Simulation summary

We ran DFT (r2SCAN) on TbAsSe (Pnma) (remark: without LO-TO splitting) and found that its highest optical phonon frequency at Γ is 202 cm⁻¹. We ran r²SCAN+U on tetragonal FeScAs<sub>2</sub>O<sub>8</sub> (I-4m2, No. 119) and found that its Fe RMS displacement per axis at 298 K is 0.079 Å, its Sc RMS displacement per axis at 298 K is 0.065 Å, its As RMS displacement per axis at 298 K is 0.061 Å and its O RMS displacement per axis at 298 K is 0.090 Å. We ran r²SCAN and r²SCAN+rVV10 on orthorhombic diindium trisulfide (Cmc2<sub>1</sub>, No. 36) and found that its largest linear electro-optic coefficient is 2.66 pm/V, its largest EO figure of merit n³r is 33.2 pm/V and its largest n³r divided by the dielectric constant along the field is 2.49 pm/V. We ran HSE06 + spin-orbit coupling on negative charge carriers (e⁻) in trigonal Al<sub>2</sub>La<sub>6</sub>SiS<sub>14</sub> (P3, No. 143) and found that its highest power factor normalised by the relaxation time at room temperature is 6.3 ×10¹⁰ W/(m K² s), its highest power factor normalised by the relaxation time at 600 K is 12 ×10¹⁰ W/(m K² s) and its highest power factor normalised by the relaxation time at 900 K is 16 ×10¹⁰ W/(m K² s). We ran r²SCAN + spin-orbit coupling on valence-band holes in orthorhombic La<sub>3</sub>SbO<sub>7</sub> (Cmcm, No. 63) and found that its thermopower at room temperature for a doping level of 1e+18 cm⁻³ is 611 μV/K, its thermopower at room temperature for a doping level of 1e+19 cm⁻³ is 413 μV/K, its thermopower at room temperature for a doping level of 1e+20 cm⁻³ is 222 μV/K and its thermopower at room temperature for a doping level of 1e+21 cm⁻³ is 78 μV/K. When holes in kalsilite (KAlSiO4) (P63) is calculated with r²SCAN + spin-orbit coupling, the thermopower at 600 K for a doping level of 1e+18 cm⁻³ is 804 μV/K, the thermopower at 600 K for a doping level of 1e+19 cm⁻³ is 606 μV/K, the thermopower at 600 K for a doping level of 1e+20 cm⁻³ is 408 μV/K and the thermopower at 600 K for a doping level of 1e+21 cm⁻³ is 215 μV/K. We ran DFT (r2SCAN) on trigonal ordered ZrSb<sub>0.5</sub>As<sub>0.25</sub>P<sub>0.25</sub> (P-3m1, No. 164) and found that its maximum phonon energy is 46 meV. We ran r²SCAN+rVV10 on Al2BiP (I-42d) (at 600 K) and found that its median phonon mean free path for heat conduction is 330 nm, its median phonon group velocity (heat-carrying modes) is 2.4 km/s and its median lifetime of heat-carrying phonons is 120 ps. We ran r²SCAN+rVV10 on tetragonal FeMnSe<sub>2</sub> (P-4m2, No. 115) (at 300 K) and found that its lattice thermal conductivity along the a axis within a single 100 nm grain is 6.7 W/m·K, its intragranular κ<sub>lat</sub> along the b axis (grain size 100 nm) is 6.7 W/m·K and its single-grain lattice thermal conductivity κ<sub>l</sub> (c axis, 100 nm grain) is 1.1 W/m·K. When orthorhombic AlCa<sub>3</sub>Sb<sub>3</sub> (Pnma, No. 62) is calculated with r²SCAN and r²SCAN+rVV10, the static relative permittivity is 17.1. We ran DFT (r2SCAN) on rhombohedral TaCu<sub>3</sub>Se<sub>3</sub>S (R3m, No. 160) (at 600 K) and found that its phononic part of the thermal conductivity is 2.4 W/m·K, its isotopically pure lattice thermal conductivity is 2.4 W/m·K, its lattice thermal conductivity at a grain size of 100 nm is 1.5 W/m·K, its lattice thermal diffusivity is 1.3 mm²/s, its ρc_v is 1.83 MJ/(m³ K) and its anharmonic linewidth/frequency (heat-capacity-weighted, %) is 5.5. When negative charge carriers (e⁻) in tetragonal ordered Mg<sub>0.5</sub>Hg<sub>0.5</sub>Te (I-42d, No. 122) is calculated with HSE06 + spin-orbit coupling, the thermopower at 600 K for a doping level of 1e+18 cm⁻³ is -322 μV/K, the thermopower at 600 K for a doping level of 1e+19 cm⁻³ is -146 μV/K and the thermopower at 600 K for a doping level of 1e+20 cm⁻³ is -47 μV/K. When monoclinic SnGa<sub>4</sub>S<sub>7</sub> (Pc, No. 7) is calculated with DFT (r2SCAN) (remark: signs depend on the cell's orientation), the ionic contribution to the electro-optic coefficient r<sub>33</sub> is -9.72 pm/V, the ionic contribution to the electro-optic coefficient r<sub>23</sub> is 1.81 pm/V, the ionic contribution to the electro-optic coefficient r<sub>31</sub> is -2.30 pm/V, the ionic contribution to the electro-optic coefficient r<sub>51</sub> is 1.81 pm/V, the ionic contribution to the electro-optic coefficient r<sub>11</sub> is 1.65 pm/V and the ionic contribution to the electro-optic coefficient r<sub>13</sub> is 0.72 pm/V. We ran DFT (r2SCAN) on monoclinic iron arsenide sulfide (P2<sub>1</sub>/c, No. 14) (at 300 K) and found that its 50% thermal conductivity accumulation frequency is 106 cm⁻¹ and its 90% thermal conductivity accumulation frequency is 192 cm⁻¹. When orthorhombic BaGeOF<sub>4</sub> (Pbcm, No. 57) is calculated with DFT (r2SCAN), the dω/dP of the highest-frequency phonon is 7.1 cm-1/GPa, the Gruneisen parameter of the highest phonon mode is 0.56, the minimum mode Grüneisen parameter γ<sub>min</sub> (ω ≥ 50 cm-1) is 0.1 and the volumetric elastic modulus is 67 GPa. We ran DFT (r2SCAN) on A15 Cr<sub>3</sub>Ge (at 600 K) (remark: metallic, and in good metals electrons carry most of the heat; the lattice part leaves out scattering by electrons, so may be too high) and found that its phononic part of the thermal conductivity is 8.8 W/m·K, its isotopically pure lattice thermal conductivity is 9.2 W/m·K, its lattice thermal conductivity at a grain size of 100 nm is 7.5 W/m·K, its lattice thermal diffusivity is 2.8 mm²/s, its ρc_v is 3.17 MJ/(m³ K) and its anharmonic linewidth/frequency (heat-capacity-weighted, %) is 0.79. We ran HSE06 + spin-orbit coupling on valence-band holes in double perovskite YBa<sub>2</sub>SbO<sub>6</sub> (Fm-3m, No. 225) and found that its thermopower at 900 K for a doping level of 1e+18 cm⁻³ is 843 μV/K, its thermopower at 900 K for a doping level of 1e+19 cm⁻³ is 645 μV/K, its thermopower at 900 K for a doping level of 1e+20 cm⁻³ is 446 μV/K and its thermopower at 900 K for a doping level of 1e+21 cm⁻³ is 248 μV/K. When Mg3HgO4 (Pmn21) (at 600 K) is calculated with DFT (r2SCAN), the 50% thermal conductivity accumulation frequency at 100 nm grain size is 171 cm⁻¹ and the 90% thermal conductivity accumulation frequency at 100 nm grain size is 301 cm⁻¹. We ran r²SCAN + spin-orbit coupling on valence-band holes in cubic double perovskite UZnBa<sub>2</sub>O<sub>6</sub> and found that its thermopower at 900 K for a doping level of 1e+18 cm⁻³ is 796 μV/K, its thermopower at 900 K for a doping level of 1e+19 cm⁻³ is 598 μV/K, its thermopower at 900 K for a doping level of 1e+20 cm⁻³ is 400 μV/K and its thermopower at 900 K for a doping level of 1e+21 cm⁻³ is 204 μV/K. When valence-band holes in monoclinic hafnium trisulphide (P2<sub>1</sub>/m, No. 11) is calculated with r²SCAN + spin-orbit coupling, the thermopower at 600 K for a doping level of 1e+18 cm⁻³ is 703 μV/K, the thermopower at 600 K for a doping level of 1e+19 cm⁻³ is 505 μV/K, the thermopower at 600 K for a doping level of 1e+20 cm⁻³ is 310 μV/K and the thermopower at 600 K for a doping level of 1e+21 cm⁻³ is 138 μV/K. We ran r²SCAN+U on Ca6Ni5O15 (P21) and found that its average second-order on-site IFC of Ca atoms is 114 N/m, its average second-order on-site IFC of Ni atoms is 507 N/m and its average second-order on-site IFC of O atoms is 196 N/m. We ran r²SCAN + spin-orbit coupling on Rb2Ba3Cu2Sb2S10 (C2/m) (remark: The undoped crystal's own electrons and holes change the coefficient by 10 μV/K or more up to 10¹⁸ per cm³ at 900 K, and the second set's often at heavier doping and lower temperature too. Those values hang on the gap, and on giving electrons and holes the same relaxation time. r2SCAN usually makes a gap too narrow. HSE06 gives these bands a gap of 2.30 eV) and found that its 900 K intrinsic carrier concentration is 5.7e+16 per cm³. When orthorhombic TiMnSr<sub>2</sub>O<sub>5</sub> (Ima2, No. 46) is calculated with r²SCAN+U and HSE06 (remark: signs depend on the cell's orientation), the piezoelectric stress coefficient e<sub>15</sub> is -0.41 C/m², the piezoelectric stress coefficient e<sub>24</sub> is 0.81 C/m², the piezoelectric stress coefficient e<sub>31</sub> is -1.39 C/m², the piezoelectric stress coefficient e<sub>32</sub> is 1.20 C/m² and the piezoelectric stress coefficient e<sub>33</sub> is 2.03 C/m². When hexagonal dilithium peroxide (P-62m, No. 189) is calculated with DFT (r2SCAN), the frequency of the highest polar LO mode is 686 cm⁻¹.